Computed values

| formula | space group | system | experimental value | functional | remark | result |
|---|---|---|---|---|---|---|
| L12 VPd<sub>3</sub> | - | (001)-plane biaxial strain: +1%, cell clamped out of plane | - | r2SCAN | doubtful: the run may have ended in a false, metastable or unconverged electronic or spin state | density of states within about 0.2 eV of the Fermi energy 1.095 states/eV per atom; mean Fermi speed 2.349 10⁵ m/s; DOS spin polarization near E<sub>F</sub> 75.69 %; strain energy E<sub>s</sub> 1.496 meV/atom; direction-averaged in-plane stress σ<sub>ip</sub> (positive for tension) 3.361 GPa |
| Co<sub>5</sub>GaAl<sub>4</sub> | P4/mmm | - | - | HSE06 | - | density of states within about 0.2 eV of the Fermi energy 0.227 states/eV per atom; G<sub>VRH</sub> 145.2 GPa; isotropic Young's modulus in the Voigt–Reuss–Hill (VRH) scheme 352.3 GPa; C<sub>11</sub> 373.0 GPa; C<sub>12</sub> 119.8 GPa; C<sub>13</sub> 121.4 GPa |
| Ca<sub>2</sub>Fe<sub>2</sub>Pb<sub>2</sub>C | C2/m | - | - | PBEsol | - | density of states within about 0.2 eV of the Fermi energy 0.549 states/eV per atom |
| SnGe2STe2 | P-3m1 | at 3 GPa | - | PBEsol | - | density of states within about 0.2 eV of the Fermi energy 0.060 states/eV per atom |
| Hf<sub>3</sub>Ga<sub>3</sub>Al<sub>2</sub> | Pmmm | - | - | rev-vdW-DF2 | - | density of states within about 0.2 eV of the Fermi energy 0.484 states/eV per atom |
| Mn<sub>2</sub>NiAl<sub>3</sub> | P4/mmm | - | - | SOGGA | - | density of states within about 0.2 eV of the Fermi energy 0.496 states/eV per atom; DOS spin polarization near E<sub>F</sub> -29.65 %; highest spin magnetic moment among all atomic sites 2.139 μ_B; magneto-crystalline anisotropy energy per atom (positive values indicate an easy axis) 0.118 meV/atom; volumetric magnetocrystalline anisotropy K<sub>mc</sub> (positive for easy axis, negative for easy plane) 1.539 MJ/m³; orbital moment m<sub>orb</sub> of the most strongly magnetic element 0.029 μ_B |
| Cu<sub>4</sub>In<sub>3</sub>Sn<sub>3</sub> | P3m1 | - | - | LAK | - | density of states within about 0.2 eV of the Fermi energy 0.265 states/eV per atom |
| K<sub>2</sub>MgCoH<sub>6</sub> | P-3m1 | under 5 GPa pressure | - | HSE06 | - | density of states within about 0.2 eV of the Fermi energy 0.229 states/eV per atom |
| hcp Co | P63/mmc | - | ordered moment = 1.72 μB (for Co, 0 K, neutron diffraction) | HSE06 | doubtful: the run may have ended in a false, metastable or unconverged electronic or spin state | density of states within about 0.2 eV of the Fermi energy 0.523 states/eV per atom; DOS spin polarization near E<sub>F</sub> -61.27 %; highest spin magnetic moment among all atomic sites 2.030 μ_B |
| Hf<sub>3</sub>SnC<sub>4</sub> | Pm | with the lattice vectors of Ge<sub>3</sub>SnC<sub>4</sub> | - | HSE06 | - | density of states within about 0.2 eV of the Fermi energy 0.302 states/eV per atom |
| Hf<sub>2</sub>Mn<sub>3</sub>Ru | R-3m | - | - | LDA | - | density of states within about 0.2 eV of the Fermi energy 1.406 states/eV per atom; DOS spin polarization near E<sub>F</sub> 1.40 %; highest spin magnetic moment among all atomic sites 0.106 μ_B |
| WSe<sub>2</sub> | R-3m | - | - | rev-vdW-DF2 | - | density of states within about 0.2 eV of the Fermi energy 0.337 states/eV per atom |
| SrIr2Si2 | I4/mmm | +3% uniaxial strain along [100], other dimensions held | - | PBEsol | - | density of states within about 0.2 eV of the Fermi energy 0.272 states/eV per atom; strain energy E<sub>s</sub> 13.31 meV/atom; tension-positive uniaxial stress 8.057 GPa |
| Cr<sub>6</sub>IrRh | Pm-3 | (001) in-plane biaxial strain of +2% | - | SCAN | - | density of states within about 0.2 eV of the Fermi energy 1.433 states/eV per atom |
| Hf<sub>2</sub>O<sub>3</sub> | C2/m | - | - | PBEsol | - | density of states within about 0.2 eV of the Fermi energy 0.360 states/eV per atom |
| LuPb | I4<sub>1</sub>/amd | with the lattice vectors of UPb | - | LDA (VWN) | - | density of states within about 0.2 eV of the Fermi energy 0.405 states/eV per atom; mean Fermi speed 4.786 10⁵ m/s |
| Sr2Mn4Si3Ge | Amm2 | at 2 GPa | - | HSE06 | - | density of states within about 0.2 eV of the Fermi energy 0.384 states/eV per atom; DOS spin polarization near E<sub>F</sub> 4.80 %; highest spin magnetic moment among all atomic sites 3.596 μ_B |
| Ag5In3 | C2/m | - | - | r2SCAN | doubtful: the cells may differ in a second way, such as a distortion that only some of them made, so their differences needn't come from the stated change | density of states within about 0.2 eV of the Fermi energy 0.279 states/eV per atom |
| CoPtPdSi<sub>3</sub> | P4mm | under 10 GPa pressure | - | LDA | - | density of states within about 0.2 eV of the Fermi energy 0.484 states/eV per atom |
| Pt<sub>2</sub>Pd<sub>3</sub>Cu | P4/mmm | uniaxially strained by +1.6% along [100] | - | HSE06 | - | density of states within about 0.2 eV of the Fermi energy 0.919 states/eV per atom |
| FeZnSn<sub>2</sub>O<sub>6</sub> | R3 | - | - | AM05+U | - | density of states within about 0.2 eV of the Fermi energy 0.477 states/eV per atom; DOS spin polarization near E<sub>F</sub> -95.41 %; highest spin magnetic moment among all atomic sites 3.912 μ_B |
| Sn<sub>3</sub>Si<sub>6</sub>C | Imm2 | (001) in-plane biaxial strain of +1% | - | mBEEF | doubtful: the k-mesh, or the interpolation on it, may be too coarse | density of states within about 0.2 eV of the Fermi energy 0.136 states/eV per atom |
| VPt<sub>3</sub> | P6<sub>3</sub>/mmc | - | VPt3 (phase not stated): ordered moment = 1 μB (for V, 1.7 K, atomically ordered) | HSE06 | - | density of states within about 0.2 eV of the Fermi energy 0.585 states/eV per atom; DOS spin polarization near E<sub>F</sub> 71.08 %; highest spin magnetic moment among all atomic sites 1.531 μ_B |
| Mg<sub>4</sub>Pb | P-3m1 | - | - | HSE06 | - | density of states within about 0.2 eV of the Fermi energy 0.317 states/eV per atom |
| Pb<sub>2</sub>NbO<sub>4</sub> | I4/mmm | with the lattice vectors of Ba<sub>2</sub>NbO<sub>4</sub> | - | LDA | - | density of states within about 0.2 eV of the Fermi energy 0.395 states/eV per atom |
| Ta<sub>6</sub>V<sub>2</sub>Pd | Immm | uniaxially strained by +0.5% along [010] | - | r2SCAN | - | density of states within about 0.2 eV of the Fermi energy 0.840 states/eV per atom; strain energy E<sub>s</sub> 0.288 meV/atom; tension-positive uniaxial stress 1.021 GPa |
| YCuSi | P4/nmm | under 6 GPa pressure | - | TM | - | density of states within about 0.2 eV of the Fermi energy 0.391 states/eV per atom |
| YFeIrSi<sub>2</sub> | I-4m2 | (001) in-plane biaxial strain of -2% | - | PBEsol | - | density of states within about 0.2 eV of the Fermi energy 0.543 states/eV per atom; strain energy E<sub>s</sub> 12.91 meV/atom; direction-averaged in-plane stress σ<sub>ip</sub> (positive for tension) -6.498 GPa |
| ThCr2Si2-type NpCo<sub>2</sub>Si<sub>2</sub> | - | - | - | optB86b-vdW+SOC | not the ground state | density of states within about 0.2 eV of the Fermi energy 1.504 states/eV per atom; highest spin magnetic moment among all atomic sites 2.837 μ_B; highest atom-resolved orbital moment m<sub>L</sub> in absolute value 2.845 μ_B |
| Hf<sub>3</sub>FeIr<sub>2</sub> | P4/mmm | (001) in-plane biaxial strain of -2.4% | - | PBEsol | doubtful | density of states within about 0.2 eV of the Fermi energy 0.886 states/eV per atom |
| MgRuIn | Amm2 | (001) in-plane biaxial strain of -1.2% | - | LDA+SOC | doubtful: the average over energy may be far from the value at the Fermi level itself, and can even change the other way | density of states within about 0.2 eV of the Fermi energy 0.455 states/eV per atom |
| TaAgCu | P4/nmm | uniaxially strained by -1.5% along [100] | - | PBEsol+SOC | - | density of states within about 0.2 eV of the Fermi energy 0.405 states/eV per atom |